First-principles data

PBEsol run on GaInNAs (P3m1, trigonal), (112̄0) surface plane, d_slab = 5.4 Å finished: VBM depth below vacuum = 4.78 eV
r2SCAN run on Pt (Fm3̄m, cubic), (001) surface plane, d_slab = 5.9 Å finished: vacuum work function = 5.74 eV; vs observed: Pt (Fm-3m): work function = 5.7 eV
PBE run on Zn₂HgCd₂S₅ (R3m, rhombohedral), substitutional bismuth impurity at the sulfur site (Bi_{S}) (next to 4 Zn), doped with 20% bismuth finished: a-axis lattice constant = 4.113 Å, c lattice constant = 53.34 Å, average bond length at the dopant site (4 nearest neighbors) = 2.781 Å, lattice volume change on a per-atom basis = 9.344 %
PBE run on Cs₂GeCl₆ (Fm3̄m, cubic), (111) surface plane, d_slab = 22.8 Å (remark: doubtful: it includes the strain energy of another functional's geometry) finished: surface energy per unit area = -0.01 J/m²
PBE run on geikielite (MgTiO3) (R-3), Sb substituting for Mg, 1 in 8 finished: calculated widest gap in the density of states around E_F = 1.881 eV, calculated energy gap between occupied and unoccupied states = 0.000 eV; vs observed: undoped MgTiO3 (R-3): band gap = 3.7 eV (298 K)
PBEsol run on wurtzite GaP (P6₃mc, hexagonal), (112̄0) surface plane, d_slab = 15.3 Å finished: EA = 3.95 eV; vs observed: GaP (F-43m): electron affinity = 3.7 eV
HSE06@PBE run on tetragonal MoSrO₄, (001) surface plane, d_slab = 6.1 Å finished: VBM depth below vacuum = 8.32 eV
PBEsol run on α-PbO2-type SnO₂, (001) surface plane, d_slab = 5.3 Å finished: EA = 6.38 eV; vs observed: SnO2 (P42/mnm): electron affinity = 4.9 eV